Computed values

rev-vdW-DF2//r2SCAN+rVV10 gives the etch step (*Si)SiH3 + HF(g) + H2O(g) → *SiH + H2O(g) + SiH3F(g) (HF breaking the last Si-Si back bond, with H2O as the proton's relay) on Si(111):H (1 H per top Si) (1.15 nm² supercell) (remark: not checked against measurements) a co-adsorption energy of both molecules before reaction (negative if bound) of -0.66 eV, a reaction energy (from the separated reactants to the separated products) of -0.83 eV, a reaction energy (from the separated reactants to the adsorbed products, before desorption) of -1.23 eV and a desorption energy of both gaseous products of 0.39 eV.

HSE06-D3(BJ)//r2SCAN+rVV10 gives the etch step (*O)SiF3 + HF(g) + HF(g) → *OH + HF(g) + SiF4(g) (HF breaking the last Si-O back bond, with a second HF as the proton's relay; once the site has reacted with 1 HF) on amorphous SiO2 with an OH coverage of 4.1 nm⁻² (1.45 nm² cell, Si site starting with 1.56, 1.57 and 1.57 Å bonds to F and one 1.59 Å bond to O) (remark: not checked against measurements; one patch of a glass that a learned potential made; one site of one small amorphous model; the surface is metastable, as it has a lower form) a co-adsorption energy of both molecules before reaction (negative if bound) of -1.24 eV, a reaction energy (from the separated reactants to the separated products) of -0.12 eV, a reaction energy (from the separated reactants to the adsorbed products, before desorption) of -0.95 eV and a desorption energy of both gaseous products of 0.83 eV.

HSE06-D3(BJ)//r2SCAN+rVV10 gives the etch step *InF4 + *O + HF(g) + HF(g) → *InF4-F + *O-H + HF(g) (HF splitting its H-F bond over InF4 and O, with a second HF as the proton's relay) on fluorinated (111)-oriented slab of bixbyite In2O3 with 10.1 × 10¹⁴ fluorine atoms per cm² (surface unit cell of 1.78 nm²) (remark: not checked against measurements; other bonds change too; the surface has many forms, and lower ones may exist) a co-adsorption energy of both molecules before reaction (negative if bound) of -1.87 eV.

RPBE//r2SCAN+rVV10 gives the etch step (*N)2(*NH)SiF + HF(g) + NH3(g) → (*N)2SiF2···*NH2 + NH3(g) (HF adding across the Si-N back bond (to *NH), with NH3 as the proton's relay) on β-Si3N4(0001) surface with 6.0 F atoms and 6.0 NH groups per nm² (1.50 nm² supercell) (remark: not checked against measurements) a co-adsorption energy of both molecules before reaction (negative if bound) of -0.55 eV, a reaction energy (from the separated reactants to the separated products) of 0.78 eV, a reaction energy (from the separated reactants to the adsorbed products, before desorption) of 0.68 eV and a desorption energy of the gaseous product of 0.10 eV.

HSE06-D3(BJ)//r2SCAN+rVV10 predicts that the etch step *AlF3 + *O + HF(g) + H2O(g) → *AlF3-F + *O-H + H2O(g) (HF splitting its H-F bond over AlF3 and O, with H2O as the proton's relay) on fluorinated α-Al2O3(0001), with 15.3 bridging F per nm² (1.37 nm² cell) (remark: not checked against measurements) has a co-adsorption energy of both molecules before reaction (negative if bound) of -0.67 eV.

HSE06-D3(BJ)//r2SCAN+rVV10 gives the etch step (*Ge)2Si(OH)2 + H2O(g) + H2O(g) → (*Ge)Si(OH)3 + *GeH + H2O(g) (H2O breaking the Si-Ge back bond, with a second H2O as the proton's relay; once the site has reacted with 1 H2O) on (100)-oriented Si0.5Ge0.5 with a 2×1 surface whose dimer atoms each carry one H (attack on the 2.38 Å bond of the Si with pre-reaction bonds to O (1.64, 1.65 Å) and Ge (2.38, 2.39 Å), in a cell of 1.22 nm²) (remark: not checked against measurements; one random arrangement of the alloy) a co-adsorption energy of both molecules before reaction (negative if bound) of -1.03 eV, a reaction energy (from the separated reactants to the separated products) of -0.61 eV, a reaction energy (from the separated reactants to the adsorbed products, before desorption) of -0.87 eV and a desorption energy of the gaseous product of 0.26 eV.

RPBE//r2SCAN+rVV10 gives the etch step (*Ge)2(*GeH)GeF + HF(g) + H2O(g) → (*Ge)2GeF2 + *GeH2 + H2O(g) (HF breaking the Ge-Ge dimer bond, with H2O as the proton's relay) on H-terminated Ge(100)-(2×1) (one H per dimer atom) (1.28 nm² supercell) (remark: not checked against measurements) a co-adsorption energy of both molecules before reaction (negative if bound) of -0.40 eV, a reaction energy (from the separated reactants to the separated products) of -0.17 eV, a reaction energy (from the separated reactants to the adsorbed products, before desorption) of -0.16 eV and a desorption energy of the gaseous product of 0.00 eV.

ωB97M-V//r2SCAN+rVV10 predicts that the etch step *In + *PH + HCl(g) + H2O(g) → *In-Cl + *PH-H + H2O(g) (HCl splitting its H-Cl bond over In and PH, with H2O as the proton's relay) on InP(100)-(2×2), ending in P dimers with one H each (surface unit cell of 1.39 nm²) (remark: not checked against measurements) has a co-adsorption energy of both molecules before reaction (negative if bound) of -0.76 eV, a reaction energy (from the separated reactants to the separated products) of -1.08 eV, a reaction energy (from the separated reactants to the adsorbed products, before desorption) of -1.25 eV and a desorption energy of the gaseous product of 0.16 eV.

HSE06-D3(BJ)//r2SCAN+rVV10 predicts that the etch step *Hf + *OH + HF(g) + H2O(g) → *Hf-F + H2O(g) + H2O(g) (HF turning OH into H2O, with H2O as the proton's relay) on hydroxylated m-HfO2(-111) with 2.3 terminal and 2.3 bridging OH plus 2.3 H2O per nm² (surface unit cell of 1.31 nm²) (remark: not checked against measurements) has a co-adsorption energy of both molecules before reaction (negative if bound) of -1.66 eV, a reaction energy (from the separated reactants to the separated products) of -0.30 eV, a reaction energy (from the separated reactants to the separated products, at the best site found) of -0.45 eV and a reaction energy (from the separated reactants to the adsorbed products, before desorption) of -2.12 eV.

ωB97M-V//r2SCAN+rVV10 gives the etch step *Ga + *OH + HF(g) + NH3(g) → *Ga-F + H2O(g) + NH3(g) (HF turning OH into H2O, with NH3 as the proton's relay, with its F going to Ga) on amorphous InGaZnO4 with an OH coverage of 6.9 nm⁻² (surface unit cell of 1.16 nm²) (remark: not checked against measurements; one patch of a glass that a learned potential made; the surface is metastable, as it has a lower form) a co-adsorption energy of both molecules before reaction (negative if bound) of -1.36 eV, a reaction energy (from the separated reactants to the separated products) of -0.34 eV and a reaction energy (from the separated reactants to the separated products, at the best site found) of -0.38 eV.

RPBE//r2SCAN+rVV10 predicts that the etch step *Ga + *AsH + HF(g) + HF(g) → *Ga-F + *AsH-H + HF(g) (HF splitting its H-F bond over Ga and AsH, with a second HF as the proton's relay) on GaAs(110), with one OH on each top Ga and one H on each top As (surface unit cell of 1.35 nm²) (remark: not checked against measurements; the surface is metastable, as it has a lower form) has a co-adsorption energy of both molecules before reaction (negative if bound) of -1.05 eV, a reaction energy (from the separated reactants to the separated products) of 1.05 eV and a reaction energy (from the separated reactants to the adsorbed products, before desorption) of 0.92 eV.

RPBE//r2SCAN+rVV10 gives the etch step *Ga + *OH + HF(g) + H2O(g) → *Ga-F + H2O(g) + H2O(g) (HF turning OH into H2O, with H2O as the proton's relay) on slab of GaN(10-10) with one OH adsorbed at each top-layer Ga site and one H at each top-layer N site (0.99 nm² supercell) (remark: not checked against measurements) a co-adsorption energy of both molecules before reaction (negative if bound) of -0.57 eV, a reaction energy (from the separated reactants to the separated products) of -0.33 eV, a reaction energy (from the separated reactants to the separated products, at the best site found) of -0.33 eV, a reaction energy (from the separated reactants to the adsorbed products, before desorption) of -0.40 eV and a desorption energy of both gaseous products of 0.07 eV.